First-principles data

| Crystal | Space group | System | Theory | Remark | Result |
|---|---|---|---|---|---|
| silicon | - | complex formed by hydrogen at an interstitial site and gold at a substitutional site (Hᵢ–Au_Si), charge +1, C1 symmetry, local vibrational mode: the highest of 2, mainly a stretch of Au-H | DFT (r2SCAN) | - | KE(defect H)/KE(mode) 0.99; angle between ⟨111⟩ and the displacement of the defect H atom 14 ° |
| 4H-silicon carbide | - | complex formed by oxygen at an interstitial site and a substitutional gallium impurity at the silicon site (Oᵢ–Ga_Si), 4H polytype, charge +1, Cs symmetry, local vibrational mode: the 2nd highest of 3, mostly of atoms other than the defect's O | DFT (r2SCAN) | may lie within the host's longitudinal optical band | fractional contribution to the mode kinetic energy from a C neighbour 1.31 Å away from the O of the defect 0.69; mode kinetic energy fraction on the larger contributor of 2 nearby Si atoms 0.10; normalised kinetic energy distribution (KED) weight of the Si atom contributing less to the mode out of 2 nearby 0.10 |
| alpha-quartz silica | P3₂21 | complex formed by lithium at an interstitial site and a substitutional carbon impurity at the silicon site (Liᵢ–C_Si), charge 0, C1 symmetry, local vibrational mode: the 3rd highest of 3, in a phonon gap | DFT (r2SCAN) | may lie within the host's longitudinal optical band | fractional contribution to the kinetic energy of the mode from one oxygen atom located 1.41 Å from the defect carbon 0.39; mode kinetic energy fraction on the larger contributor of 2 nearby Si atoms 0.23; KE(defect C)/KE(mode) 0.13; normalised kinetic energy distribution (KED) weight of the Si atom contributing less to the mode out of 2 nearby 0.07; fractional contribution to the kinetic energy of the mode from one oxygen atom located 1.33 Å from the defect carbon 0.06; fractional contribution to the kinetic energy of the mode from one oxygen atom located 1.36 Å from the defect carbon 0.03 |